Simulation summary

crystal; symmetry; system; theory; remark; result
ScHf2Co4Si4; C2/m; Ti substituting for Hf, 1 in 6; PET-OMAD-S (machine-learned potential); -; substitution energy 0.2 eV
B2 NiAl; Pm-3m; Sc substituting for Ni, 1 in 16; HISS; -; density of states within about 0.4 eV of the Fermi level 0.306 states/eV per atom
Zr₃Ni; #63; (100)-oriented surface, 8.0 Å thick layer; DFT-HSE06; -; density of states within about 0.2 eV of the Fermi level 0.680 states/eV per atom
Ag₄Cu; #129; (101)-oriented surface, 11.3 Å thick layer; DFT-HSE06; doubtful; work function 4.1 eV
SrCuGe; P-6m2; (11-20) surface, 6.2 Å film; DFT-HSE06; doubtful; work function 3.0 eV
CdHg₂Zn₂S₅; #8; -; DFT-r2SCAN; -; volume 23 Å³ per atom
Be₄ZnCd₃S₂Te₆; #42; -; MACE-MPA-0 (machine-learned potential); -; energy of formation -0.4 eV per atom
Sb₂Se₂Te; #160; Re_Sb defect (next to 6 Se), doped with 25% rhenium; DFT (LDA); -; calculated gap between filled and empty levels 0.000 eV
RhAgF₆; #148; Pb_Ag defect, 1 out of 4; DFT-r2SCAN; -; substitution energy -3.7 eV
Cs₂Hg₂Br₂I₃Cl; #6; -; GAM; -; mean electron mass 0.45 electron masses
ordered Ta₀.₃₇₅Nb₀.₆₂₅N; #187; -; DFT-PBEsol; -; bulk modulus 350 GPa
Y₃PdAl₃Si₂; #189; -; mBEEF; doubtful: it includes the strain energy of another functional's geometry; energy of formation -0.9 eV per atom
Ba₄Hf₃TiO₁₂; #38; neutral V_O defect (site 1 of 5), 40-atom supercell, referenced to the pure elements; DFT-HSE06; doubtful: it includes the strain energy of another functional's geometry; defect formation energy 7.0 eV
ordered K₀.₈Na₀.₂At; #166; -; DFT-HSE06; -; "lattice constant a 5.077 Å; lattice constant c 62.66 Å; density 4.379 g/cm³; mean distance to the nearest neighbour 3.578 Å; shortest distance between two atoms 3.432 Å"
InNiO₃; #161; -; WC; -; largest spin moment on one atom 0.721 μB
NbWRu2Co4; P4mm; -; SevenNet-0 (machine-learned potential); -; volume 13 Å³ per atom
W₂TiSiC₄; #156; (112̄0)-oriented surface, 6.4 Å thick layer; DFT (LDA); doubtful: the cells may differ in a second way, such as a distortion that only some of them made, so their differences needn't come from the stated change; calculated band gap 0.0 eV
LiYI₄; #10; -; mTASK; doubtful; hole mass (harmonic mean over directions) 1.908 m_e
Sr₃Mg₂Al₄; #12; (110)-oriented surface, 8.8 Å thick layer; DFT-HSE06; doubtful: it includes the strain energy of another functional's geometry; surface energy 0.5 J/m²
HfPt2NiSi4; Pm; -; DFT-HSE06; -; density of states within about 0.4 eV of the Fermi level 0.250 states/eV per atom
LaZnIn; P31m; Cd substituting for Zn (next to 3 In and 6 La), 1 in 9; DFT-r2SCAN; -; density of states within about 0.4 eV of the Fermi level 0.630 states/eV per atom
Tl3SCl; C2/m; Pb substituting for Tl (next to 3 S), 1 in 18; DFT-HSE06; doubtful: it includes the strain energy of another functional's geometry; substitution energy 0.4 eV
Ti₆RuFe; #139; -; PET-OMat-S (machine-learned potential); -; volume 15 Å³ per atom
Al₄Ga₄SeSTe₁₀; #1; -; PET-OMAD-S (machine-learned potential); -; "transverse speed of sound in a polycrystal 1.886 km/s; elastic Debye temperature 201.3 K"